Simulation summary

1. Li2VO3 (C2/m), (131)-oriented surface: r²SCAN surface energy γ 0.74 J m-2